Simulation summary

When Ga2Si2O7 (100) (space group P2_1/c) is calculated with r2SCAN, the ionization energy is 8.4 eV.